First-principles data

At the DFT-LDA level, TaWTe4 (P-6m2) (remark: doubtful: the average over energy may be far from the value at the Fermi level itself, and can even change the other way) shows a near-Fermi-level density of states (DOS, window half-width ≈ 0.4 eV) of 0.454 states/eV per atom. At the DFT-LDA level, a 2D sheet of Sb2S3 shows an E_vac − E_VBM of 5.50 eV. According to DFT (PBEsol), PtNiAl3 (Cm) (under -0.5% of biaxial strain in the (11-20) plane) has a near-Fermi-level density of states (DOS, window half-width ≈ 0.4 eV) of 0.238 states/eV per atom. According to DFT (PBE), Zr at the Nb position (Zr_Nb) in TaNbCN (R3m, No. 160) (1 in every 7 substituted) has a near-Fermi-level density of states (DOS, window half-width ≈ 0.4 eV) of 0.317 states/eV per atom. According to r2SCAN meta-GGA, a slab cut parallel to the (100) plane of lithium vanadium aluminum oxide Li2VAlO4 (≈10-Å-thick layer with the outermost V substituted by Co, indices in the ordered crystal's lattice basis) has an E_vac − E_VBM of 3.92 eV. According to DFT (PBEsol), the (010) facet of FeCoNi intermetallic (Imm2, No. 44) (t_film = 3.5 Å) has a specific surface energy of 2.80 J/m². According to r2SCAN meta-GGA, the (10-10) facet of wurtzite GaN (t_film = 11.0 Å) (remark: doubtful: it includes the strain energy of another functional's geometry) has a specific surface energy of 2.03 J/m². According to DFT (PBEsol), Zn substituting for In in InAlPAs (R3m) (1 in 7) has a substitution energy E_sub of 0.69 eV.